First-principles data

r²SCAN+rVV10//rev-vdW-DF2 gives Si<sub>2</sub>H<sub>6</sub> on Si-terminated NbSi<sub>2</sub>(10-12) with 3.9 preadsorbed N(CH<sub>3</sub>)<sub>2</sub> per nm² (simulation cell of 1.53 nm² in the surface plane) (remark: the same calculation in rev-vdW-DF2 missed its lab check on clean surfaces; the layer rearranges into a higher form than its reference, and a lower one may exist; an adsorbed state may be short-lived; it may split as it lands) a change in E<sub>ads</sub> with respect to the pristine surface (positive = less strongly bound) of 0.60 eV. r²SCAN on HSE06 geometries predicts that La on Zr's site next to Sc on Hf's site in HfZrO4 (space group Pc) (polar orthorhombic phase, Hf and Zr in alternate (001) planes, charge -1, spin 1/2, about C1 symmetry, nucleus: Hf with 7 O at 2.03 to 2.26 Å, 3.98 Å from the atom with the most spin) (remark: this charge is never the stable one; the isotropic part lacks core polarization) has an isotropic hyperfine coupling constant of ¹⁷⁷Hf of 12.1 MHz and a dipolar ¹⁷⁷Hf hyperfine coupling constant T (A∥ = a<sub>iso</sub> + 2T) of 4.25 MHz. ωB97M-V/SMD//B3LYP-D4 predicts that Ge–O bond scission in Ge(OGeH<sub>3</sub>)<sub>2</sub>(OH)-OGeH<sub>3</sub>, a molecular model of GeO<sub>2</sub>, via acidic hydrolysis with H<sub>3</sub>O⁺ in water (extra explicit waters: 3, etchant: 1 M, mechanism: associative) (remark: this method missed its lab check; probably too high, as the hydronium must stay beside the bond) has a Gibbs energy of activation at 25 °C taken as the largest increase from the reactants or any preceding minimum of 45.0 kJ mol⁻¹, a base-10 logarithm of the per-bond Eyring rate in s⁻¹ at 25 °C and an etchant concentration of 1 mol L⁻¹ of 4.9 and a common logarithm of the per-bond second-order rate constant k<sub>2</sub> in L mol⁻¹ s⁻¹ (Eyring theory, 25 °C, infinite dilution) of 4.9. r²SCAN+rVV10 gives the band of the scissor of CH2 bonded to C and O (3 modes per cell) at the reacting site after the step O-H* + Si(OEt)4 → O-Si(OEt)3* + EtOH on amorphous InGaZnO<sub>4</sub> with 6.9 OH/nm² (lateral cell size 1.2 nm²) (remark: not checked against measurements; one small patch, and a learned potential made the glass; the product may have lower forms) an infrared band strength per cell for out-of-plane polarisation of 3.0 km/mol. DFT-r2SCAN predicts that Sc at the Σ5 (001) twist grain boundary in bcc Mo (substituting on the most compressed Mo site, one solute atom per 0.99 nm²) (remark: this method missed its lab check) has a segregation energy relative to a substitutional site in bulk Mo (negative = favorable segregation) of 0.34 eV. r²SCAN ΔSCF on r²SCAN+rVV10 geometries gives a Cl atom (bonded to Si; one of 2 alike) of intact adsorbed SiHCl3 on ZnO(0001) (wurtzite, hydroxylated, 5.6 bridging OH/nm²) (θ = 0.92 nm⁻²) (remark: its lab check passed, but had no case like this; the slab has an unscreened polarization field; the slab's own field lowers the top's lines by roughly 0.2 eV against the substrate's; at best metastable, as a reacted form is lower; a bond of the surface opens) a Cl 2p3/2 binding energy (referenced to the vacuum level of the adsorbate-free surface, calibrated to one measured line) of 202.60 eV. DFT-r2SCAN gives interstitial Ni in amorphous La<sub>2</sub>Si<sub>2</sub>O<sub>7</sub> (0 charge state, average over supercells) (remark: a learned potential made the glass) a Bader atomic charge of Ni at the TS of the hop of 0.35 e, a saddle-point net spin moment for migration of 0.0 μB, a NN distance of Ni (migration transition state, TS) of 1.92 Å and a transition-state strain energy of the glass matrix for migration of 1.32 eV. r²SCAN on r²SCAN+rVV10 geometries predicts that an F atom (bonded to W; F-W 1.85 Å) of intact adsorbed WF6 on bare monoclinic ZrO2(-111) (coverage 0.75 per nm²) (remark: at best metastable, as a reacted form is lower; less sure, as electrons probably drifted into a level that the hole pulls down) has a Bader charge on core-ionised F, counting the hole's positive charge of 0.06 e and an adsorbate Bader electron gain in the core-hole state (overstates charge transfer) of 0.33. DFT-HSE06 predicts that interstitial H in amorphous In-Nb oxide (In:Nb = 5:1) (remark: a learned potential made the glass; not checked against measurements; the RPA puts such levels lower in energy; single trapped electrons weren't searched, and may be lower in hybrids) has an intersite standard deviation of the (+1/-1) level position (hydride centres only in the -1 state) of 0.19 eV. PBE0-D3(BJ) on r²SCAN+rVV10 geometries gives one CO molecule in TiSi<sub>2</sub>O<sub>6</sub> glass (at one cell's bottleneck, in a ring of 3 Ti, 4 Si and 7 O atoms, centred 2.13 Å from the nearest atom of the undisturbed glass, closest contact C to O 2.46 Å) (remark: not checked against measurements; a learned potential made the glass; counted from a lower form of the glass) a diffusion activation energy E<sub>D</sub> (maximum along the most favourable pathway through the glass, measured from the most stable site) of 1.46 eV. r²SCAN-D4/SMD//B3LYP-D4 predicts that the aqueous cleavage of the Si-O bond of SiF-O at a bridgehead of the cage Si(OSiH2O)3SiH (a cluster model of SiO2) by HF with H3O⁺ (3 more waters included explicitly, 1 mol dm⁻³ etchant with its components already associated, proceeds associatively) (remark: this method missed its lab check) has a Gibbs energy of activation at 25 °C taken as the largest increase from the reactants or any preceding minimum of 67.6 kJ mol⁻¹ and a common logarithm of the transition-state theory (TST) rate per bond per second with 1 molar pre-associated etchant at 25 °C of 1.0. binary-encounter-Bethe (BEB) theory on G0W0 levels//ωB97X-D3(BJ) predicts that gaseous WOCl4(NCMe) (name: (acetonitrile)tetrachlorooxotungsten) (remark: not checked against measurements) has a maximum total ionisation cross section by electron impact of 26.7 Å² and an electron energy E<sub>max</sub> at peak ionization cross section of 72 eV. HSE06 on r²SCAN geometries predicts that a Ga atom (bonded to 4 O; 3.88 Å from the defect) at an O vacancy (charge +2; the missing O was bonded to 3 Ga; nearest metals Ga at 2.2 Å, Ga at 2.4 Å, Ga at 2.5 Å, Ga at 2.5 Å and Ga at 2.8 Å) in amorphous oxide of Ga and Zn in the atomic ratio 5:1 (remark: such values missed their lab check; a learned potential made the glass; includes a lasting rearrangement of the glass) has a ⁷¹Ga quadrupolar coupling constant C_Q of -25.8 MHz. DFT-HSE06 predicts that the complex formed by a Sn substitutional on Ga and H in an interstitial position (Sn<sub>Ga</sub>–H<sub>i</sub>) in zinc-blende AsGa (space group F-43m) (charge +1, spin 1/2, about C3v symmetry, nucleus: Ga with 4 As at 2.44 to 2.48 Å and 1 H at 2.74 Å, 4.1 Å from the atom with the most spin, mean of 3 alike) (remark: this charge is never the stable one) has a Voronoi spin population of the atom of 0.013 electrons, a site-projected net spin of s character (PAW sphere) of 0.004 electrons, a p-orbital spin population in the atom's PAW sphere of 0.007 electrons and an integrated d spin density inside the atomic PAW sphere of 0.001 electrons. transition-state theory with Eckart tunneling on PBE0-D3(BJ)//ωB97X-D3(BJ) gives the gas-phase formation of Mo(CH<sub>3</sub>O)<sub>2</sub>Cl<sub>2</sub> and HCl from Mo(CH<sub>3</sub>O)Cl<sub>3</sub> and CH<sub>3</sub>OH by protonolysis (remark: the same calculation in ωB97M-V missed its lab check on rates; overstated, as the saddle lies below the reactants) a log₁₀ of the rate coefficient in cm³ molecule⁻¹ s⁻¹ at 100 °C in the high-pressure limit of -13.4, a log₁₀ of the rate coefficient in cm³ molecule⁻¹ s⁻¹ at 200 °C in the high-pressure limit of -13.5, a log₁₀ of the rate coefficient in cm³ molecule⁻¹ s⁻¹ at 300 °C in the high-pressure limit of -13.7 and a log₁₀ of the rate coefficient in cm³ molecule⁻¹ s⁻¹ at 400 °C in the high-pressure limit of -13.8. rev-vdW-DF2//r²SCAN+rVV10 gives the ligand transfer F* + TiCl4 → Cl* + TiFCl3, which hands Cl to a top Ga atom (originally bonded to 5 F) on five-coordinate site of GaF<sub>3</sub>(01-12) (lateral cell area of 2.01 nm²) (remark: not checked against measurements; the ligand ends on another atom) a ΔE from the most strongly bound state found to the isolated products of 1.23 eV. r²SCAN with semicore states predicts that an In atom (bonded to 5 O at 2.11 to 2.17 Å) in a-In–Ga–Zn–O with cation ratio In:Ga:Zn = 3:1:1 (melt-quench model no. 8, without defects) (remark: such values missed their lab check, which had only other elements; a learned potential made the glass; the sign means little, as η is near 1) has a C_Q (e²qQ/h) of ¹¹⁵In of 144 MHz. DFT-PBEsol predicts that Cu substituting for Ni at the coincidence interface of NiAl(110) with bcc Ta(110) (one solute atom per 0.70 nm², matched at 2:3 surface cells, rotated by 0°, Ta strained by 0.1% and 0.1%) (remark: not checked against measurements; an idealized interface, with no sites tried inside the Ta) has an E<sub>seg</sub>,min (from a substitutional site in bulk NiAl, negative if bound) of -0.08 eV. DFT-r2SCAN gives an O atom (bonded to 3 In and 1 Zn; 3.13 Å from the defect) at an O vacancy holding one H (charge -1; as H on metal; the missing O was bonded to 2 In and 2 Zn; nearest metals Zn at 1.8 Å, In at 2.3 Å, In at 2.4 Å, Zn at 2.7 Å and Zn at 3.6 Å) in amorphous oxide of In and Zn in the atomic ratio 1:5 (remark: not checked against measurements; a learned potential made the glass; it may ionize in a larger cell; metals trap two of the electrons, and in HSE06 such forms are almost never as stable as charge +1; without the cell's charged background, about 0.2 eV higher per unit of positive charge; with the core hole its sign may differ) an initial-state O 1s core-level binding energy shift relative to the O average in the defect-free film of 0.27 eV and an initial-state contribution to the O 1s binding energy shift, referenced to the same atom with no defect present of -0.05 eV. DFT-PBEsol gives the band of the antisymmetric C-H stretch of CH3 bonded to Si (the higher in wavenumber of 2 such; 2 modes per cell) at the reacting site after the step SiMe3(NMe2) → SiMe3* + NMe2* on bare (0001) surface of β-Si<sub>3</sub>N<sub>4</sub> (lateral cell size 1.5 nm²) (remark: not checked against measurements; the product may have lower forms) an infrared band strength per cell for out-of-plane polarisation of 2.0 km/mol. r²SCAN with HSE06 band edges predicts that interstitial Pd in Pb2ZrTiO6 (space group R3m) (remark: a lower state may be missing; a charge may not be stable) has a ZPL energy for hole capture by the +1 charge state of 2.16 eV, a structural relaxation energy after a defect of charge +1 captures a hole of 1.16 eV and a full width at half maximum of the emission band at room temperature for hole capture at charge +1 of 0.65 eV. rev-vdW-DF2 with HSE06 band edges predicts that Mn in an interstitial position (Mn<sub>i</sub>) in cubic O<sub>3</sub>SrTi (space group Pm-3m) (using elemental reference phases for the atomic chemical potentials) (remark: a lower state may be missing; not checked against measurements) has a ΔH<sub>f</sub> (E<sub>F</sub> = E<sub>VBM</sub> + E<sub>g</sub>/2) of 0.72 eV and a most stable charge state with the Fermi level at midgap of 3 e. r²SCAN+rVV10 gives bare NiAl(110) following oxygen adsorption, 8.7 × 10¹⁴ cm⁻² O added (lateral cell area of 0.92 nm²) (remark: a rebuilt layer, which a real surface needn't reach) an average Bader charge of added O bonded to 3 Al, at least one of which lies more than 0.6 Å above it of -1.77 e and a mean bond length d_O–Al of an added O atom bound to 3 Al with at least one of them over 0.6 Å higher than itself of 1.822 Å. r²SCAN+rVV10 gives HCOOH on fluorinated rutile SnO<sub>2</sub>(110) (4.7 terminal F and 4.7 bridging F per nm²) (0.78 intact molecules per nm²) (remark: not checked against measurements; depends on the slab's thickness) an adsorption energy (negative if bound) of -0.74 eV. HSE06 at r²SCAN's lattice gives S on C's site next to interstitial F in 4H-SiC (space group P63mc) (4H polytype, charge +1, Cs symmetry) (remark: further local modes may be missing) a ⟨d(F–Si)⟩ over 3 Si neighbors of the defect F of 1.926 Å. PBE0-D3(BJ)/SMD//B3LYP-D4 with no outer waters predicts that [NiBr(H<sub>2</sub>O)<sub>5</sub>]⁺(aq) + Br⁻(aq) ⇌ [NiBr<sub>2</sub>(H<sub>2</sub>O)<sub>4</sub>](aq) + H<sub>2</sub>O (remark: the same calculation in ωB97M-V/SMD missed its lab check; the method's mean absolute error on like measurements is 10.0 log units) has a log stability constant (log₁₀ K) at 25 °C of 4.6. optB88-vdW//rev-vdW-DF2 predicts that the reaction W((CH3)3CN)2(N(CH3)2)2(g) + 5/2 SiH3Cl(g) → WSi2(s) + 2 CH3C(CH2)CH3(g) + 2 CH3NCH2(g) + 1/2 SiCl2(g) + 2 H2(g) + 3/2 HCl(g) + 2 NH3(g) (remark: this method missed its lab check, putting depositions too far uphill) has a ZPE-uncorrected reaction energy (electronic energies only) of 3.86 eV, a Δ<sub>r</sub>G at 200 °C, p<sub>i</sub> = 1 bar for every gas of -0.84 eV, a Δ<sub>r</sub>G at 300 °C, p<sub>i</sub> = 1 bar for every gas of -1.75 eV and a Δ<sub>r</sub>G at 400 °C, p<sub>i</sub> = 1 bar for every gas of -2.67 eV. r²SCAN+rVV10 predicts that the reaction O-H* + TiCl4 → O-TiCl3* + HCl (first ligand exchange) on bixbyite Y<sub>2</sub>O<sub>3</sub>(111) ALD starting surface with 3.1 bridging hydroxyls (OH) per nm² (1.94 nm² slab cell) (remark: this method missed its lab check on barriers; a lower path may exist) has a forward reaction barrier from the adsorbed state of 0.83 eV, an E<sub>TS</sub> − E(separated reactants) of -2.37 eV and a barrier for the back reaction of the adsorbed products of 0.01 eV. r²SCAN on r²SCAN+rVV10 geometries predicts that a C atom (bonded to 2 H, N and C; 3.3 Å above the adsorbate-free surface's top heavy atom; one of 2 alike) of intact adsorbed Ta(NtBu)(NEt2)3 on clean α-Al<sub>2</sub>O<sub>3</sub>(0001) surface (θ = 0.73 nm⁻²) (remark: partly dissociated, with a bond stretched by over 18%) has a C Bader charge (ground state) of 0.32 e, a Bader charge on core-ionised C, counting the hole's positive charge of -0.78 e and an adsorbate Bader electron gain in the core-hole state (overstates charge transfer) of 0.12. r²SCAN molecular dynamics gives a recoiling Hf atom in HfO2 (monoclinic baddeleyite structure, axes a < b < c, β = 99°, bonded to 7 O, 192-atom cell at 0 K, kicked along [0.39 -0.19 -1], 57° from pointing at a bonded neighbour, on a line that passes 1.2 Å from the O atom 3.5 Å ahead, one trajectory after a recoil of 42.8 eV) (remark: may be off, as a trajectory didn't conserve energy well) a time at which the potential energy reaches its maximum of 155.6 fs, a PKA displacement magnitude Δr at maximum E<sub>pot</sub> of 3.90 Å, a minimum Hf–Hf pair separation r<sub>min</sub> attained in the simulation box of 2.20 Å, a closest approach between any hafnium atom and any oxygen atom in the cell of 1.61 Å and a minimum O–O pair separation r<sub>min</sub> attained in the simulation box of 1.94 Å. r²SCAN ΔSCF on r²SCAN+rVV10 geometries gives a surface Ti atom (bonded to 5 O, and to I of the adsorbate; 0.6 Å below the adsorbate-free surface's top heavy atom) beside reacted SiH2I2 (split into H2ISi (on O and Ti) and I (on Ti)) on TiO<sub>2</sub>(101) (anatase, clean surface) (θ = 0.86 nm⁻²) (remark: its lab check passed, but had no case like this; other products may be lower; less sure for a transition metal in a compound) a Ti 2p3/2 BE shift from the substrate signal of -0.20 eV, an initial-state contribution to the Ti 2p3/2 core-level shift relative to the substrate peak of 0.07 eV and a core-hole screening contribution to the Ti 2p3/2 BE shift relative to the substrate signal of -0.27 eV. LAK on r²SCAN geometries predicts that a Ga atom (bonded to 4 O; 3.95 Å from the defect) at interstitial H (charge +1; as a hydroxyl; nearest metals Zn at 2.6 Å, Zn at 2.6 Å, Zn at 2.7 Å, Zn at 3.1 Å and Ga at 3.4 Å) in amorphous oxide of Ga and Zn in the atomic ratio 1:5 (remark: such values missed their lab check; a learned potential made the glass; includes a lasting rearrangement of the glass; the sign means little, as η is near 1) has a ⁷¹Ga quadrupolar coupling constant C_Q of -14.6 MHz.